{"compound": "isolated Ta adatom at the A step of stepped Ir(111) (square microfacet)", "method": "r²SCAN+rVV10", "shortest distance to an Ir atom at the bottom of the step [Å]": 2.48, "net Bader charge at the bottom of the step [e]": 1.43, "Hirshfeld local magnetic moment magnitude at the bottom of the step [μB]": 0.00}